DFT results

r²SCAN+rVV10 run on SiO2(101) (α-cristobalite, 4.9 single silanols/nm²), gain peak (mostly the Se-H stretch of SeH bonded to Hf) in the infrared difference spectrum (after less before, reacting groups only, field normal to the surface, 20 cm-1 line width) of the step O-HfCl3* + H2Se → O-HfCl2(SeH)* + HCl (earlier: HfCl4 binds at O-H and loses Cl as HCl), 1.6 nm² surface cell (remark: such values missed their lab check in r2SCAN+rVV10; the product may have lower forms) finished: harmonic vibrational frequency = 2416 cm⁻¹